First-principles data

* Al+Mo co-substituted HfO$_{2}$ with the tetragonal P42/nmc structure (cation-site fractions: 6.25% Al, 3.12% Mo), fully relaxed, single Hf$_{29}$Al$_{2}$MoO$_{64}$ SQS: r2SCAN+rVV10 (remark: this method missed its lab check; the tetragonal cell is distorted, and is tetragonal only on average; functionals disagree widely) average low-frequency dielectric constant at constant strain 31.4, lowest principal static dielectric constant at constant strain 16.9, ε$_{2}$^S (static, ε$_{1}$^S ≤ ε$_{2}$^S ≤ ε$_{3}$^S, principal values) 30.4, highest principal static k value at fixed strain 46.9
* short-circuited W(110)/Pca2_1-HfO$_{2}$(001)/W(110) heterostructure, 8 cation planes thick, bcc W strained to fit the film, abrupt single-domain model, polarization counted from cubic fluorite, with 1/2 O added for each outermost cation at its top interface, polarized away from the top interface: r2SCAN+rVV10 (remark: not checked against measurements) mid-film out-of-plane polarization as a fraction of the bulk value 104 %
* interstitial H near the interface of Si3N4 on the polar faces of Al0.25Ga0.75N, 5.7 Å into the amorphous Si3N4 from interface 2, the N face, (000-1), of Al0.25Ga0.75N against Si3N4, bonded to 1 N at charge +1, bonded to 1 Si at charge -1: HSE06 (remark: one site in one model; the defect moves or rebonds away from this site; its depth differs with its charge; this method missed its lab check) ε(+1/-1) − E$_{VBM}$, Al$_{0.25}$Ga$_{0.75}$N 2.66 eV, E$_{c}$ − E(+1/-1), Al$_{0.25}$Ga$_{0.75}$N 1.06 eV, Fermi level above the amorphous Si$_{3}$N$_{4}$ VBM at which charge states +1 and -1 have equal formation energy 1.95 eV, E$_{c}$ − E(+1/-1), amorphous Si$_{3}$N$_{4}$ 2.50 eV
* one adsorbed Cu atom on an Mo(211) substrate: r2SCAN+rVV10 (remark: this method missed its lab check on barriers; the slab's magnetism may be an artefact) minimum activation energy for surface diffusion by hopping 0.349 eV, adatom migration barrier for hopping in the second most favorable direction 1.128 eV, barrier for replacement of a surface-layer atom by the adatom (exchange process) 1.732 eV
* adsorbed Zn monomer at a type-B step (triangular microfacet) on Hf(0001): PBEsol (remark: the same calculation in r2SCAN+rVV10 missed its lab check on metal adatoms) step-foot adsorption energy, E$_{ads}$ = E(slab+atom) − E(slab) − E(atom) -2.249 eV
* In-Ga-O in the amorphous phase (In:Ga at. ratio 1:1), In atom (neighbours O at 2.05, 2.06, 2.08, 2.22 and 2.23 Å; nearest metal In at 3.29 Å; 2.56 Å from the defect) at interstitial H (charge +1; as a hydroxyl; nearest metals Ga at 2.4 Å, In at 2.6 Å, In at 2.6 Å, In at 2.7 Å and In at 2.9 Å): LAK ΔSCF on r2SCAN geometries (remark: not checked against measurements; a learned potential made the glass; without the cell's charged background, about 0.2 eV higher per unit of positive charge) In 3d BE shift vs. mean In BE of the defect-free film 0.12 eV
* H transfer to the surface (SiH$_{3}$N(CH$_{3}$)$_{2}$* → SiH$_{2}$N(CH$_{3}$)$_{2}$* + H*) on the Si-terminated Mo$_{3}$Si(110) slab with a preadsorbed Br layer of 7.4 atoms nm⁻², simulation cell of 1.35 nm² in the surface plane: harmonic transition-state theory on RPBE//rev-vdW-DF2 (remark: getting through the layer probably has a higher barrier; may be too fast, as any rise to the separated fragments isn't counted) base-10 logarithm of the reaction probability per incident gas molecule at 300 °C, if not blocked by the layer -28.7
* cubic ordered In$_{0.25}$Al$_{0.75}$P in P$\bar{4}$3m, ruthenium at an interstitial site (Ru$_{i}$), alloy with ordered site occupancies: r2SCAN with HSE06 band edges (remark: a lower state may be missing; less sure for a partly filled d or f shell; the host's gap may be too narrow) (+1/+2) thermodynamic transition level above the valence band edge 0.81 eV, (+1/+2) thermodynamic transition level below the conduction band edge 1.59 eV, (0/+1) thermodynamic transition level above the valence band edge 1.28 eV, (0/+1) thermodynamic transition level below the conduction band edge 1.12 eV
* clean (100) surface of TiN, N atom (in C4H10N; bonded to 2 C, and to Ti of the surface) of the adsorbed product of the step SiH2(NEt2)2 → SiH2(NEt2)* + NEt2*, at a coverage of 0.86/nm²: r2SCAN on r2SCAN+rVV10 geometries (remark: the program warned about the relaxation's electronic state; the product may have lower forms) ground-state Bader charge of N -1.26 e
* monoclinic zirconium(IV) oxide, hafnium–chlorine complex (Hf$_{Zr}$–Cl$_{O}$), charge 0, spin 1/2, on the O site with 3 Zr at a mean 2.09 Å, about C1 symmetry, nucleus: Hf with 6 O at 2.03 to 2.34 Å and 1 Cl at 2.42 Å, part of the defect, 4.63 Å from the atom with the most spin: HSE06 (remark: hardly checked against measurements for such a metal; the isotropic part lacks core polarization) principal component of A(¹⁷⁷Hf) with the smallest absolute value 1.21 MHz, intermediate-magnitude principal value of the ¹⁷⁷Hf hyperfine tensor 1.26 MHz, ¹⁷⁷Hf principal hyperfine coupling constant (largest in magnitude) 1.61 MHz
* In-Ga-O in the amorphous phase (In:Ga at. ratio 1:5), O atom (bonded to 3 Ga; 3.26 Å from the defect) at an O vacancy (charge +2; the missing O was bonded to 1 In and 2 Ga; nearest metals In at 2.3 Å, Ga at 2.5 Å, Ga at 2.9 Å, Ga at 3.1 Å and Ga at 3.3 Å): HSE06 on r2SCAN geometries (remark: such values missed their lab check; a learned potential made the glass; includes a lasting rearrangement of the glass) electric quadrupole coupling constant C_Q of the O-17 nucleus 6.87 MHz
* short-circuited Mo(110)/Pca2_1-Hf$_{0.5}$Zr$_{0.5}$O$_{2}$(001)/Mo(110) heterostructure, 8 cation planes thick, ordered alloy, bcc Mo strained to fit the film, single domain, polarization counted from cubic fluorite, with Ge in place of all the outermost cations at its top interface, at the bottom electrode: PBEsol on r2SCAN+rVV10 geometries (remark: the same calculation in r2SCAN+rVV10 missed its lab check; an interface reacted; includes any change in the interface's bonding) ferroelectric modulation of the electron barrier height (polarisation away from minus towards the electrode) 0.05 eV